| Compound | System | Theory | Remark | Result |
|---|---|---|---|---|
| reaction Ir(EtCp)(cod)* → Ir(EtCp)* + cod* on Ir(111) precovered with 3.7 NH per nm² | 1.61 nm² cell, cod: 1,5-cyclooctadiene | harmonic transition-state theory on r2SCAN+rVV10//rev-vdW-DF2 | the same calculation in rev-vdW-DF2 missed its lab check on clean surfaces' barriers; the layer has a lower arrangement that the search missed; the search may have missed a lower arrangement of the layer; only an estimate, as no saddle converged; may be too fast, as any rise to the separated fragments isn't counted; DFT didn't follow the whole path | log10 of the forward rate constant in s⁻¹ (200 °C) -6.5; log10 of the forward rate constant in s⁻¹ (300 °C) -3.1; log10 of the forward rate constant in s⁻¹ (400 °C) -0.6; log10 of the reaction probability per collision from the gas (300 °C, if the layer doesn't block it) -9.6 |
| CHCHN* → C$_{2}$H$_{2}$* + N* on the Al-terminated NiAl(100) surface | - | harmonic transition-state theory on rev-vdW-DF2 | this method missed its lab check on barriers; a much lower path may exist | log10 of the forward rate constant in s⁻¹ (200 °C) -4.8; log10 of the forward rate constant in s⁻¹ (300 °C) -1.7; log10 of the forward rate constant in s⁻¹ (400 °C) 0.6; log10 of the backward rate constant in s⁻¹ (300 °C, per site at unit coverages) -4.8 |
| bond cleavage in CHCHC* to yield CHC* and CH* on the Si-terminated HfSi(210) slab (bulk cell with b < c < a) | - | harmonic transition-state theory on optB88-vdW//rev-vdW-DF2 | the same calculation in rev-vdW-DF2 missed its lab check on barriers | log10 of the forward rate constant in s⁻¹ (200 °C) -3.2; log10 of the forward rate constant in s⁻¹ (300 °C) -0.2; log10 of the forward rate constant in s⁻¹ (400 °C) 1.9; log10 of the backward rate constant in s⁻¹ (300 °C, per site at unit coverages) 4.6 |
| reaction AlH3(N(CH3)3)* → AlH2(N(CH3)3)* + H* on Al/Ir-terminated IrAl(110) precovered with 15.6 Ir per nm² | in-plane cell area 1.02 nm² | harmonic transition-state theory on optB88-vdW//rev-vdW-DF2 | the same calculation in rev-vdW-DF2 missed its lab check on clean surfaces' barriers; a bond is so stretched that an adsorbate may be little more than its pieces; an adsorbed state may be short-lived; it may split as it lands; may be too fast, as any rise to the separated fragments isn't counted | log10 of the forward rate constant in s⁻¹ (200 °C) 12.3; log10 of the forward rate constant in s⁻¹ (300 °C) 12.4; log10 of the forward rate constant in s⁻¹ (400 °C) 12.5 |